First-principles data

Si-C cleavage by HF₂⁻(aq) in Si(CH₂SiH₃)₂(OH)-CH₂SiH₃ (cluster model for SiC or SiCO), 3 further explicit waters, etchant at 1 mol/L, an alternative to the lowest path found, dissociative path by LC-ωPBE-D3(BJ)/SMD//B3LYP-D4 (remark: this method missed its lab check; rough, as a constrained structure stands in for a saddle) => Gibbs free energy of activation ΔG‡ at 25 °C for the greatest climb from the reactants or any previously reached minimum 173.5 kJ mol⁻¹
F(O) substitutional point defect at the 180° domain wall with (010) wall plane in FE orthorhombic Pca2_1 Hf₀.₅Zr₀.₅O₂, tetragonal distortion in antiphase across a Pbca-like boundary, polar layers not offset, cation planes alternating along the c axis, net charge +1, defect at nonpolar parent coordinates (0.25, 0.25, 0.25), O site of coordination number 4, 53 Å² of boundary per defect, boundary motion with O traversing the cation plane by PBEsol on r2SCAN+rVV10 geometries (remark: not checked against measurements; uncorrected for its images' field, which can attract the wall) => activation energy for the domain wall to step through the defect (easier direction) 0.810 eV, domain-wall step barrier through the defect, harder direction 0.838 eV, overall migration barrier of the domain wall past the defect in the easier direction 0.845 eV, maximum cumulative energy rise as the domain wall passes the defect, harder direction 0.854 eV
bare Co(0001), reaction MoOF4 → MoF4* + O*, 0.84 nm² cell by RPBE//r2SCAN+rVV10 (remark: r2SCAN+rVV10 missed its lab check on barriers; a higher saddle may lie on the way; a lower path may exist; a structure isn't fully relaxed; the adsorbed molecule has a nearly broken bond) => activation energy from the adsorbed state 0.67 eV
regular Si-Si bond with added H and OH near the interface of SiO2 on Si(001) (model 2), 1.9 angstroms inside the silicon from interface 1 by r2SCAN (remark: one site in one model; shallow levels aren't counted; a lower structure may be missing) => most stable charge state over the full Si bandgap 0.00 e
amorphous oxide of Ga and Zn in the atomic ratio 1:5, interstitial H (charge 0; as H on metal; nearest metals Zn at 1.7 Å, Zn at 1.8 Å, Zn at 3.0 Å, Zn at 3.2 Å and Zn at 3.3 Å) by LAK on r2SCAN geometries (remark: not checked against measurements; a learned potential made the glass; this form is never the stable one in HSE06) => standard deviation of the full EPR spectrum due to In, Ga and H hyperfine splittings 10.1 mT, RMS field spread σB of the whole In, Ga and H EPR hyperfine pattern about its center of gravity (largest single-nucleus contribution excluded) 0.4 mT, spin participation ratio (as a fraction of a cell of about 150 atoms) 0.064
dissociation of cyclo[CH₂CH₂CH₂CHCHCH]* into chd* and H* on the W(110) surface, chd: 1,3-cyclohexadiene by RPBE//rev-vdW-DF2 => forward activation barrier from the adsorbed reactant 0.40 eV
intermediate in the aqueous cleavage of the Si-H bond of Si-H at a corner of a ten-atom cage cut from silicon and capped with H, as on a (111) face (a cluster model of silicon) by HF2⁻, 3 further explicit waters, etchant at 1 mol/L, associative path; at this point: adduct by ωB97M-V/SMD//B3LYP-D4 => Wiberg bond index of the Si–H bond to the leaving group 0.90, IAO charge on the central Si atom 0.38 e, IAO charge on the leaving H -0.14 e, Si–F Wiberg index for the newly created bond 0.27
Mo(PH₃)⁺ + CO + 2e⁻ channel in electron ionization of gas-phase Mo(CO)(PH₃) by CCSD(T)//ωB97X-D3(BJ) (remark: not checked against measurements; a large triples correction; a ground state's spin is unsure; the neutral has a lower form) => minimum energy thermochemically required for the reaction at 0 K 6.93 eV
the reaction Al(Me-amd)I2* → AlI2* + Me-amd* on Al-terminated θ-CuAl2(001), Me-amd: N,N'-dimethylacetamidinate by harmonic transition-state theory on optB88-vdW//rev-vdW-DF2 (remark: the same calculation in rev-vdW-DF2 missed its lab check on barriers; only an estimate, as no saddle converged) => log10 of the forward rate constant in s⁻¹ at 200 °C 10.4, log10 of the forward rate constant in s⁻¹ at 300 °C 11.1, log10 of the forward rate constant in s⁻¹ at 400 °C 11.5, log10 of the backward rate constant in site⁻¹ s⁻¹ at 300 °C and unit coverages 8.5, log10 of the reactive sticking coefficient at 300 °C 0.0
clean Mo(110), ordered monolayer of the carboxylic acid C5H10O2 (R-COOH → RCOO* + ½ H2, R = butyl), molecular coverage 3.58 nm⁻², 1 per periodic cell by r2SCAN+rVV10 on rev-vdW-DF2 geometries (remark: not checked against measurements) => surface work function prior to functionalisation 4.76 eV
a-InGaZnO (In:Ga:Zn = 2:2:1), O atom (bonded to 1 In, 1 Ga and 1 Zn; 3.23 Å from the defect) at interstitial H (charge +1; as a hydroxyl; nearest metals Ga at 2.3 Å, Ga at 2.5 Å, Ga at 2.6 Å, In at 2.7 Å and In at 3.5 Å) by r2SCAN (remark: such values missed their lab check; a learned potential made the glass; includes a lasting rearrangement of the glass) => oxygen-17 quadrupolar coupling C_Q 6.27 MHz, asymmetry parameter η of the electric field gradient tensor 0.34
Al [Fm3̄m], cleavage fracture on a (111) plane decorated with Sc_Al substitutional defects, Sc coverage 3.63 atoms nm⁻² or 1 per 4 primitive 1×1 cells, no net cell charge, cleavage through a 2.30 Å interlayer gap by r2SCAN => tensile stress across the cleavage plane when rigidly opened by 2.2 Å 2.59 GPa
GaN, Mn_Ga center, neutral defect with 4 unpaired electrons, concentration 1 × 10²⁰ cm⁻³, directionally averaged by PBEsol (partly with r2SCAN force constants) + T-matrix and Boltzmann transport (remark: the same calculation in r2SCAN missed its lab check; leaves out scattering by the defect's spin or reorientation; from a small supercell, whose images affect the defect strongly; sensitive to a small gap between the defect's levels) => phonon thermal conductivity at room temperature with the defect's mass mismatch but unchanged force constants 206 W/mK, phonon thermal conductivity at room temperature with defect-induced force-constant changes but no mass difference 129 W/mK
gas-phase DEA reaction SOI₂ + e⁻ → SI₂⁻ + O by CCSD(T)//ωB97X-D3(BJ) (remark: not checked against measurements) => minimum energy thermochemically required for the reaction at 0 K 1.62 eV
amino-functionalized HfO₂(001) (monoclinic phase, μ-NH₂ coverage 3.8/nm², μ-OH coverage 3.8/nm²), reaction aniline → NHPh* + H* (by N-H scission), lateral cell area: 1.06 nm² by rev-vdW-DF2//r2SCAN+rVV10 (remark: r2SCAN+rVV10 missed its lab check on barriers; the slab has a lower form) => activation energy from the adsorbed state 0.80 eV, ΔE‡ relative to the separated reactants -0.03 eV
Ce-doped antipolar orthorhombic Pbca ZrO₂ with 6.25% of the cation sites occupied by Ce, film constrained in plane to the (001) net of the polar phase, biaxially strained by 0%, own lowest-energy orientation, alloy modeled by one Zr₃₀Ce₂O₆₄ SQS by r2SCAN+rVV10 (remark: not checked against measurements) => shortest cell edge in the pseudocubic setting 5.064 Å, intermediate pseudo-cubic cell parameter 5.088 Å, largest of the three pseudocubic cell lengths 5.289 Å
Cu [Fm3̄m], tensile loading in the [221] direction, uniaxial stress state by r2SCAN => stored elastic energy at 1% elongation 0.7 meV per atom, stored elastic energy at 2.5% elongation 3.9 meV per atom, stored elastic energy at 5% elongation 13.4 meV per atom, stored elastic energy at 6.2% elongation 19.1 meV per atom, stored elastic energy at 7.5% elongation 24.7 meV per atom, stored elastic energy at 10% elongation 34.0 meV per atom
RhSi [Pnma], 0.2 at.% excess Si by r2SCAN + dilute-defect thermodynamics (remark: this method missed its lab check on diffusion in compounds) => effective diffusion activation energy along [100] at 300 °C, Si vacancy mechanism, sum of formation and migration energies 5.32 eV
SnF4(001), reaction Sn(NMe2)2* + 2 F* → Sn vacancy + SnF2(NMe2)2(g) at a top Sn atom (originally bonded to 6 F), 1.65 nm² cell by HSE06-D3(BJ)//r2SCAN+rVV10 (remark: not checked against measurements; a state may be metastable) => E_des of the etch product 4.30 eV
junction of (110)-oriented bcc Ta with (111)-oriented fcc Cu, bottom-up sequence, lattice matching 10:14 (surface cells), largest strain 1.6%, in-plane rotation of close-packed rows 9° per successive crystal by PBEsol (remark: the same calculation in r2SCAN missed its lab check; an idealized interface) => interfacial work of adhesion, Cu overlayer on Ta 3.65 J/m^2
low quartz (SiO₂), Hᵢ–Fᵢ pair, charge -1, spin 1/2, about C1 symmetry, nucleus: O with 2 Si at 1.60 to 1.62 Å, 2.57 Å from the atom with the most spin, the lower in isotropic coupling's size of 2 such by DD-PBE0 on HSE06 geometries (remark: this charge is never the stable one) => a_iso(¹⁷O) -6.32 MHz, anisotropic ¹⁷O hyperfine coupling constant b (A∥ = a + 2b) -2.38 MHz, ¹⁷O quadrupolar coupling constant CQ -5.42 MHz, spin density integrated over the atom's Voronoi cell 0.012 electrons
dissociation of adsorbed SiFN(CH₃)₂ into adsorbed N(CH₃)₂ and adsorbed SiF on the Ru/Si-terminated (110) surface of CsCl-type RuSi by r2SCAN+rVV10//rev-vdW-DF2 (remark: not checked against measurements) => energy change of the surface reaction, each species adsorbed on its own 0.92 eV
In ad-cluster of 4 atoms on Si(111) with full H termination, one H to each top Si atom, without surface reaction by PBEsol (remark: the same calculation in r2SCAN+rVV10 missed its lab check; a larger cell may hold a lower, longer shape; rests on an intact structure that is metastable against reacting with the surface) => energy of the heaped or upright form less the flat-lying form 0.09 eV
gaseous TaF5 in the saturated vapor over solid Ta4F20, crystalline molecular solid, C2/m symmetry, primitive-cell Z = 1 by r2SCAN-D4//rev-vdW-DF2 (remark: the same calculation in rev-vdW-DF2 missed its lab check on differences between like compounds; melting and decomposition are ignored; a very soft mode may overstate the entropy and pressure) => amount fraction at the temperature at which the equilibrium vapour pressure is 1 Torr 0.0033